r²SCAN+rVV10 gives tetragonal In2GeSe (I-42d) a gap slope with pressure of 89.8 meV/GPa, a calculated gap slope with log volume of -4.55 eV, a calculated least direct gap slope with log volume of -4.55 eV and a hydrostatic bulk modulus of 50.7 GPa. r2SCAN gives sulvanite-type Cu3TaS4 a gap slope with pressure of -5.7 meV/GPa, a calculated gap slope with log volume of 0.24 eV, a calculated least direct gap slope with log volume of 0.35 eV and a hydrostatic bulk modulus of 42.4 GPa.